ScInN2 (R3m, rhombohedral), +1.5% [0001] uniaxial strain, lateral dimensions fixed by vdW-DF-cx → E_strain 2.296 meV per atom, uniaxial stress (tension positive) 3.245 GPa
Sb2Te2O7 (C2/m, monoclinic) by DD-r2SCANH+SOC → calculated bandgap 4.45 eV
YInSe3 (Pnma) by r2SCAN meta-GGA → V/N 25.4 Å^3/atom
antifluorite magnesium silicide, biaxial ε∥ = +1%, (111) plane by DFT (PBEsol) → E_strain 1.693 meV per atom, average in-plane normal stress (+ tensile, − compressive) 1.266 GPa
Sc2Ni2Sn (Cmmm, orthorhombic) by PET-OMat-S (machine-learned potential) → bulk modulus 94 GPa
BeMg3Te2S2 (Cm) by r2SCAN+D3(BJ)-ATM (remark: doubtful) → conduction-band effective mass 0.51 mₑ
Sr5Se4Te (I4/m) by r2SCAN+D4 (remark: doubtful: it includes the strain energy of another functional's geometry) → enthalpy of formation -2.29 eV per atom
IrCuAl4 (C2/m, monoclinic) by HSE06 hybrid DFT → calculated bandgap 0.00 eV
Hf4SiC2As (P-6m2, hexagonal) by r2SCAN meta-GGA → ρ(300 K) 33.2 uOhm cm
Zn4AsPN6 (Cm, monoclinic), +2% biaxial (010) strain at constant perpendicular cell length by r2SCAN meta-GGA → lowest zone-centre optic mode frequency (negative when imaginary) 122.2 1/cm, average electronic part of the relative permittivity 5.491, directionally averaged long-wavelength refractive index 2.343
TiNiIrSn (I-4m2, tetragonal) by r2SCAN meta-GGA (remark: doubtful: the average over energy may be far from the value at the Fermi level itself, and can even change the other way) → density of states within about 0.2 eV of the Fermi energy 0.160 states/eV per atom, average band velocity magnitude at EF 2.725 10⁵ m/s, near-EF spin polarization -13.06 %
hafnium diantimonide (I4/mmm, tetragonal) by r2SCAN meta-GGA → density of states within about 0.2 eV of the Fermi energy 0.399 states/eV per atom, average band velocity magnitude at EF 8.729 10⁵ m/s, ħω_p (directional average) 6.647 eV, unscreened plasma energy in the basal plane 6.514 eV, Drude plasma frequency for light polarized along c 6.904 eV, (ρλ)_avg over directions 11.74 10⁻¹⁶ Ω m²